Relaxed structures from a DFT study of these cases:
- the reaction Zr(dmae)* + F* + Hdmae(g) → Zr(dmae)2* + HF(g) (dmae = 2-dimethylaminoethoxide) at the added Zr atom (originally bonded to 6 F) on β-ZrF4(100) with one added ZrF4 unit
- the reaction Zr(dmae)2* + 2 F* → ZrF2(dmae)2(g) (dmae = 2-dimethylaminoethoxide) at the added Zr atom (originally bonded to 6 F) on β-ZrF4(100) with one added ZrF4 unit
- the reaction Zr* + 4 F* → ZrF4(g) at the added Zr atom (originally bonded to 6 F) on β-ZrF4(100) with one added ZrF4 unit
- the reaction Zr* + 4 F* + 2 Hdmae(g) → ZrF2(dmae)2(g) + 2 HF(g) (dmae = 2-dimethylaminoethoxide) at the added Zr atom (originally bonded to 6 F) on β-ZrF4(100) with one added ZrF4 unit
- the etch reaction ZrF4(s) + 2 Hdmae(g) → ZrF2(dmae)2(g) + 2 HF(g) (dmae = 2-dimethylaminoethoxide) of bulk ZrF4 (C2/c)
- the added Zr atom (originally bonded to 6 F) carrying 1 dmae (the surface has 1 F fewer; dmae = 2-dimethylaminoethoxide) on β-ZrF4(100) with one added ZrF4 unit
- the added Zr atom (originally bonded to 6 F) carrying 2 dmae (the surface has 2 F fewer; dmae = 2-dimethylaminoethoxide) on β-ZrF4(100) with one added ZrF4 unit

They can include metastable forms and reference structures, such as a clean host or a free molecule. Learned potentials proposed many of the starting structures, and made any amorphous part.

A slab (C8F130H20N2O2Zr33), relaxed in r2SCAN+rVV10 with the first 54 atoms held:
195
Lattice="12.5928 0 0 3.1541 12.1914 0 0 0 35" pbc="T T F"
F 8.293 0.229 6.013
F 3.203 1.425 6
F 3.574 6.325 6.014
F 11.076 7.521 6
F 10.513 4.226 6.604
F 6.764 6.041 6.618
F 5.794 10.322 6.604
F 14.638 12.137 6.617
F 1.495 4.386 6.896
F 9.369 10.482 6.896
F 5.878 0.895 7.079
F 13.751 6.991 7.079
F 4.005 3.724 7.285
F 11.879 9.819 7.285
Zr 4.113 1.719 7.613
Zr 2.83 5.574 7.57
Zr 11.987 7.815 7.613
Zr 10.704 11.67 7.57
F 10.845 2.102 8.087
F 6.126 8.197 8.088
F 8.74 5.354 8.188
F 4.021 11.45 8.188
F 11.486 5.972 8.32
F 6.767 12.068 8.32
F 4.787 5.819 8.4
F 12.66 11.915 8.4
Zr 11.532 0.152 8.48
Zr 10.416 4.125 8.471
Zr 6.812 6.248 8.48
Zr 5.697 10.221 8.471
F 7.436 0.999 9.049
F 2.662 2.151 9
F 2.717 7.094 9.049
F 10.536 8.247 9.001
F 0.376 1.393 9.327
F 5.309 2.244 9.284
F 8.855 3.015 9.265
F 12.305 3.808 9.312
F 6.688 4.335 9.289
F 8.249 7.488 9.327
F 13.182 8.34 9.285
F 4.135 9.111 9.265
F 7.586 9.904 9.312
F 14.561 10.431 9.289
F 2.225 4.56 9.396
F 10.1 10.656 9.396
F 10.72 0.757 10.428
Zr 7.088 2.545 10.386
Zr 1.327 2.974 10.4
F 10.132 5.055 10.414
F 6.001 6.853 10.428
Zr 2.369 8.641 10.386
Zr 9.201 9.069 10.4
F 5.413 11.15 10.414
F 1.843 1.184 11.443
F 14.078 7.057 11.448
F 9.707 7.295 11.448
F 6.224 0.963 11.46
F 8.646 1.642 11.48
F 3.08 3.335 11.497
F 5.607 3.492 11.53
F 8.027 4.056 11.457
F 13.381 4.652 11.526
F 3.922 7.742 11.508
F 10.976 9.432 11.484
F 13.488 9.572 11.543
F 3.307 10.145 11.472
F 12.3 2.449 11.58
F 7.561 8.557 11.564
F 8.687 10.738 11.552
Zr 9.385 5.394 12.337
Zr 4.668 11.486 12.339
F 12.221 0.095 12.367
Zr 10.601 1.469 12.371
F 10.311 3.491 12.354
F 7.49 6.193 12.364
Zr 5.896 7.559 12.374
F 5.57 9.578 12.386
F 5.076 5.698 12.759
F 11.389 5.692 12.782
F 6.673 11.769 12.778
F 12.981 11.781 12.76
F 4.598 1.783 13.126
F 2.677 5.152 13.127
F 10.59 11.299 13.11
Zr 4.303 3.809 13.161
Zr 13.402 5.975 13.157
F 12.496 7.883 13.197
Zr 12.172 9.911 13.154
Zr 8.69 12.087 13.179
F 1.513 0.656 13.959
F 9.273 1.827 13.957
F 6.219 3.643 14.015
F 13.075 3.997 14.001
F 8.655 4.34 13.98
F 9.375 6.754 13.97
F 2.228 7.339 13.953
F 4.622 7.908 14.029
F 10.529 8.965 14.029
F 14.124 9.745 14.03
F 6.865 1.242 14.056
F 11.788 1.831 14.103
F 2.684 2.821 14.085
F 7.114 7.965 14.088
F 8.403 10.193 14.07
F 3.937 10.428 14.056
F 4.773 0.234 15.123
Zr 0.968 2.289 15.131
F 4.153 4.613 15.09
F 12.8 6.226 15.105
Zr 3.092 8.818 15.101
F 12.079 10.724 15.093
Zr 7.819 2.803 15.15
Zr 8.861 8.388 15.173
F 10.607 7.587 16.136
F 13.91 8.297 16.141
F 0.243 0.61 16.22
F 8.249 0.988 16.19
F 9.582 3.193 16.156
F 1.824 3.912 16.219
F 3.521 7.059 16.247
F 2.581 1.428 16.27
F 6.073 2.305 16.255
F 7.412 4.462 16.269
F 4.771 9.303 16.289
F 9.818 9.961 16.305
F 8.249 6.89 16.414
F 7.448 9.337 16.364
F 12.145 2.993 16.49
F 15.171 10.318 16.491
Zr 4.522 1.183 17.032
Zr 3.305 5.114 17.011
Zr 12.386 7.227 17.044
Zr 11.263 11.273 16.988
F 11.498 5.378 17.186
F 13.306 11.897 17.174
F 4.004 3.159 17.311
F 5.284 5.427 17.311
F 9.394 12.175 17.307
F 14.09 6.114 17.425
F 12.045 9.358 17.372
F 6.766 11.511 17.391
F 6.241 7.615 17.675
Zr 6.074 9.617 17.926
Zr 15.188 11.815 17.902
Zr 10.723 3.506 17.976
Zr 7.241 5.673 18.094
F 9.239 4.942 18.241
F 4.465 11.036 18.298
F 11.909 1.502 18.528
F 9.439 2.265 18.639
F 6.928 3.904 18.763
F 4.516 1.201 18.928
F 3.164 4.992 18.898
F 12.203 7.3 18.927
F 11.368 11.439 18.868
H 8.861 11.199 19.14
F 8.25 7.141 19.19
H 10 8.998 19.415
O 7.469 9.683 19.375
F 14.608 10.9 19.456
F 11.633 4.023 19.555
F 5.19 8.769 19.554
O 6.197 6.113 19.889
C 8.542 10.484 19.89
H 4.998 4.44 20.145
C 9.677 9.577 20.283
H 10.164 6.94 20.421
H 3.71 6.508 20.479
H 10.534 10.162 20.63
C 5.409 5.263 20.726
H 8.15 11.042 20.743
Zr 6.954 7.923 20.824
H 3.585 8.673 21.109
C 4.308 6.118 21.3
N 9.248 8.619 21.325
C 10.201 7.488 21.358
H 6.059 4.849 21.503
H 11.218 7.868 21.5
H 3.647 5.535 21.954
N 4.877 7.276 22.03
F 6.566 9.431 21.99
F 7.628 6.684 22.148
C 3.87 8.354 22.107
H 9.936 6.825 22.177
H 2.981 7.994 22.637
H 4.296 9.198 22.643
C 9.286 9.27 22.651
H 8.68 10.17 22.653
H 10.322 9.52 22.907
H 5.862 6.019 23.417
C 5.216 6.891 23.414
H 8.886 8.58 23.392
H 5.74 7.716 23.895
H 4.297 6.672 23.969

A slab (C8F130H20N2O2Zr33), relaxed in r2SCAN+rVV10 with the first 54 atoms held:
195
Lattice="12.5928 0 0 3.1541 12.1914 0 0 0 35" pbc="T T F"
F 8.293 0.229 6.013
F 3.203 1.425 6
F 3.574 6.325 6.014
F 11.076 7.521 6
F 10.513 4.226 6.604
F 6.764 6.041 6.618
F 5.794 10.322 6.604
F 14.638 12.137 6.617
F 1.495 4.386 6.896
F 9.369 10.482 6.896
F 5.878 0.895 7.079
F 13.751 6.991 7.079
F 4.005 3.724 7.285
F 11.879 9.819 7.285
Zr 4.113 1.719 7.613
Zr 2.83 5.574 7.57
Zr 11.987 7.815 7.613
Zr 10.704 11.67 7.57
F 10.845 2.102 8.087
F 6.126 8.197 8.088
F 8.74 5.354 8.188
F 4.021 11.45 8.188
F 11.486 5.972 8.32
F 6.767 12.068 8.32
F 4.787 5.819 8.4
F 12.66 11.915 8.4
Zr 11.532 0.152 8.48
Zr 10.416 4.125 8.471
Zr 6.812 6.248 8.48
Zr 5.697 10.221 8.471
F 7.436 0.999 9.049
F 2.662 2.151 9
F 2.717 7.094 9.049
F 10.536 8.247 9.001
F 0.376 1.393 9.327
F 5.309 2.244 9.284
F 8.855 3.015 9.265
F 12.305 3.808 9.312
F 6.688 4.335 9.289
F 8.249 7.488 9.327
F 13.182 8.34 9.285
F 4.135 9.111 9.265
F 7.586 9.904 9.312
F 14.561 10.431 9.289
F 2.225 4.56 9.396
F 10.1 10.656 9.396
F 10.72 0.757 10.428
Zr 7.088 2.545 10.386
Zr 1.327 2.974 10.4
F 10.132 5.055 10.414
F 6.001 6.853 10.428
Zr 2.369 8.641 10.386
Zr 9.201 9.069 10.4
F 5.413 11.15 10.414
F 1.842 1.191 11.439
F 6.219 0.971 11.472
F 8.642 1.641 11.494
F 3.094 3.342 11.481
F 5.606 3.493 11.523
F 8.023 4.052 11.469
F 13.394 4.645 11.547
F 14.093 7.055 11.456
F 9.706 7.289 11.456
F 3.925 7.745 11.496
F 10.973 9.429 11.479
F 13.491 9.579 11.541
F 3.306 10.153 11.464
F 8.68 10.74 11.547
F 12.293 2.451 11.562
F 7.565 8.553 11.567
F 10.301 3.485 12.345
Zr 9.387 5.39 12.344
Zr 4.668 11.487 12.331
F 12.216 0.102 12.379
Zr 10.601 1.468 12.372
F 7.495 6.189 12.374
Zr 5.896 7.562 12.375
F 5.577 9.584 12.378
F 5.092 5.694 12.762
F 11.392 5.684 12.782
F 6.674 11.777 12.771
F 12.972 11.785 12.772
Zr 4.307 3.812 13.146
F 2.697 5.178 13.125
F 10.577 11.285 13.102
F 4.615 1.787 13.164
Zr 13.406 5.987 13.165
F 12.492 7.884 13.158
Zr 12.164 9.909 13.154
Zr 8.681 12.075 13.19
F 1.525 0.653 13.943
F 9.292 1.82 14
F 2.657 2.83 14.005
F 6.251 3.637 13.996
F 8.698 4.312 14.02
F 9.374 6.731 13.987
F 2.192 7.336 14.019
F 4.589 7.91 13.991
F 10.522 8.925 14.024
F 14.113 9.743 14.034
F 3.936 10.438 14.03
F 6.88 1.222 14.06
F 11.809 1.919 14.059
F 13.088 4.066 14.053
F 7.105 7.958 14.093
F 8.4 10.171 14.057
F 4.795 0.201 15.142
Zr 1 2.289 15.111
Zr 7.794 2.774 15.143
F 4.181 4.567 15.088
F 12.722 6.305 15.109
Zr 3.099 8.858 15.114
F 12.028 10.671 15.088
Zr 8.861 8.38 15.178
F 12.718 0.676 16.097
F 8.212 0.977 16.239
F 2.601 1.423 16.218
F 6.034 2.293 16.247
F 1.897 3.887 16.195
F 3.551 7.068 16.248
F 10.578 7.553 16.201
F 13.945 8.363 16.209
F 4.865 9.267 16.18
F 9.544 3.094 16.295
F 7.447 4.414 16.289
F 9.816 9.942 16.289
F 8.207 6.847 16.386
F 7.454 9.325 16.361
F 12.228 3.064 16.52
F 2.693 10.372 16.463
Zr 3.346 5.117 17.01
Zr 12.424 7.28 17.028
Zr 11.254 11.25 17.021
Zr 4.509 1.158 17.078
F 13.275 11.689 17.09
F 11.521 5.384 17.22
F 5.341 5.409 17.26
F 14.095 6.066 17.317
F 3.991 3.152 17.404
F 11.994 9.304 17.432
F 6.679 11.517 17.394
F 9.36 12.136 17.357
F 6.192 7.607 17.685
Zr 10.801 3.599 17.884
Zr 6.011 9.615 17.87
Zr 15.203 11.971 17.922
Zr 7.253 5.705 18.084
F 10.766 1.594 18.218
F 9.235 4.807 18.304
F 4.364 10.796 18.26
F 0.629 1.114 18.655
F 6.931 3.93 18.779
F 3.29 5.213 18.905
F 12.398 7.195 18.918
F 11.352 11.425 18.901
F 4.533 1.159 18.965
F 8.384 7.173 19.041
F 7.61 9.598 19.114
H 10.21 8.916 19.324
F 14.525 11.109 19.471
F 11.514 3.823 19.616
F 5.354 8.867 19.629
O 6.38 6.189 19.923
H 5.147 4.552 20.249
H 9.199 10.938 20.208
C 10.447 8.616 20.342
H 10.495 7.532 20.376
H 11.421 9.034 20.615
H 3.942 6.644 20.666
C 5.621 5.359 20.804
Zr 7.227 8.067 20.753
N 9.395 9.112 21.242
C 9.401 10.588 21.216
H 3.886 8.804 21.343
C 4.587 6.244 21.447
H 6.308 4.921 21.536
H 10.385 10.962 21.519
F 6.81 9.586 21.896
H 8.632 10.963 21.886
O 8.184 6.902 22
N 5.24 7.386 22.127
H 3.961 5.68 22.152
H 10.184 6.563 22.298
C 4.25 8.466 22.309
C 9.648 8.652 22.624
C 9.365 7.163 22.714
H 4.722 9.302 22.82
H 3.407 8.097 22.905
H 10.675 8.896 22.93
H 8.954 9.194 23.269
H 6.373 6.127 23.393
C 5.709 6.983 23.466
H 9.248 6.87 23.764
H 6.256 7.812 23.913
H 4.85 6.734 24.101
